DFT results

crystal & case & functional & remark & result \\
\hline
t-phase Hf0.5Zr0.5O2 (P42/nmc) with 6.25% Pb (cation-site basis) and 3.12% compensating O vacancies (O-site basis) & relaxed lattice parameters and positions (zero stress), one Hf15Zr15Pb2O62 SQS, no configurational averaging & HSE & the same calculation in r2SCAN+rVV10 missed its lab check; the tetragonal cell is distorted, and is tetragonal only on average & mean static relative permittivity at constant strain 29.2; smallest eigenvalue of the static εr tensor at zero strain change 25.6; intermediate principal static dielectric constant (strain-clamped) 28.8; largest principal static dielectric constant at fixed strain 33.4 \\
atomic F adsorbed on bare α-quartz SiO2(0001), closed by siloxane bridges & θ = 0.70 nm⁻² & rev-vdW-DF2//r²SCAN+rVV10 & not checked against measurements; a bond of the surface opens & adsorption energy (negative if bound) -2.29 eV; adsorption energy E_ads, with ½ E(F2) as the adsorbate reference -1.11 eV \\